Computed values

Task: estimate the BEEF-vdW result for Co<sub>5</sub>Ge [Cmmm, #65].
Answer: volume 11.4 Å³/atom

Task: estimate the hybrid DFT (HSE06) result for Mg<sub>4</sub>ZnSSe<sub>4</sub> [P1, #1] (under uniaxial strain of -2% in the [001] direction).
Answer: volume 24.7 Å³/atom

Q: What does SevenNet-l3i5 (machine-learned potential) give for Sr2Cu2ZrSe5 [C2/m]?
A: The volume is 23.9 Å³/atom.

Q: What does DFT-PBEsol give for BaSrNiSbO<sub>6</sub> [F-43m, #216]?
A: The volume is 12.3 Å³/atom.